DFT results

Within PBE, CdZn3O4 (space group Amm2) (+1.5% (001) biaxial strain) is found to have a maximum first-shell bond length around zinc of 2.068 angstrom and an ε⊥ (normal to the (001) plane) of -2.342 %.
Within PBEsol, MnZnS2 (space group Cm) (+2% biaxial strain in the (010) plane) is found to have a maximum first-shell bond length around zinc of 2.353 angstrom and an ε⊥ (normal to the (010) plane) of -1.744 %.
Within PBE, ZnCdBi4O12 (space group Pm) (+0.8% biaxial strain in the (100) plane) is found to have a maximum first-shell bond length around zinc of 2.244 angstrom and an ε⊥ (normal to the (100) plane) of -0.654 %.
MgZnO2 (space group Cm) (-1% (100) biaxial strain) was studied in r2SCAN, where its maximum first-shell bond length around zinc equals 1.985 angstrom and its ε⊥ (normal to the (100) plane) equals 1.054 %.
Cd3ZnSe4 (space group Pm) (under uniaxial strain of +2.4% in the [100] direction) was studied in r2SCAN, where its maximum first-shell bond length around zinc equals 2.518 angstrom and its mean ε_trans equals -0.715 %.
K4ZnP2 (space group C222_1) (+3% (001) biaxial strain) was studied in r2SCAN, where its maximum first-shell bond length around zinc equals 2.194 angstrom and its ε⊥ (normal to the (001) plane) equals -1.701 %.
LaZn2 (space group Imma) was studied in r2SCAN, where its maximum first-shell bond length around zinc equals 2.823 angstrom.
Within PBEsol, Be2MgZn2O5 (space group Cm) (-3% (001) biaxial strain) is found to have a maximum first-shell bond length around zinc of 1.963 angstrom and an ε⊥ (normal to the (001) plane) of 3.945 %.
Rb2Zn3GeAs4 (space group C222) (+2% (001) biaxial strain) was studied in PBEsol, where its maximum first-shell bond length around zinc equals 2.936 angstrom and its ε⊥ (normal to the (001) plane) equals -1.625 %.
CdZn4O5 (space group Cm) (+1.6% (001) biaxial strain) was studied in PBEsol, where its maximum first-shell bond length around zinc equals 1.994 angstrom and its ε⊥ (normal to the (001) plane) equals -2.309 %.
MgZnW2O8 (space group P2) (under uniaxial strain of +2.4% in the [001] direction) was studied in PBEsol, where its maximum first-shell bond length around zinc equals 2.169 angstrom and its mean ε_trans equals -0.738 %.
NaZnHCl2 (space group Pmmm) (at 10 GPa) was studied in PBE, where its maximum first-shell bond length around zinc equals 1.638 angstrom and its ΔV/V0 equals -15.94 %.
CdZn3S4 (space group Pm) (-1.6% (100) biaxial strain) was studied in PBEsol, where its maximum first-shell bond length around zinc equals 2.337 angstrom and its ε⊥ (normal to the (100) plane) equals 1.142 %.
Within PBEsol, Cd3ZnSSe3 (space group Cm) (+1% biaxial strain in the (001) plane) is found to have a maximum first-shell bond length around zinc of 2.471 angstrom and an ε⊥ (normal to the (001) plane) of -1.156 %.
Within PBEsol, ZnB4Ge (space group Pmmm) is found to have a maximum first-shell bond length around zinc of 2.489 angstrom.
Ag6ZnSi (space group Pmm2) (+2.25% (001) biaxial strain) was studied in PBE, where its maximum first-shell bond length around zinc equals 3.017 angstrom and its ε⊥ (normal to the (001) plane) equals -2.096 %.